Simulation summary

We ran DD-PBE0 on HSE06 geometries on a P_i center in indium phosphide (charge 0, spin 1/2, about Cs symmetry, nucleus: P with 4 In at 2.53 to 2.56 Å, 4.93 Å from the atom with the most spin, mean of 2 alike) (remark: the isotropic part lacks core polarization) and found that its isotropic ³¹P hyperfine coupling a is 64.8 MHz and its axial ³¹P hyperfine coupling b (A∥ = a + 2b) is 9.64 MHz.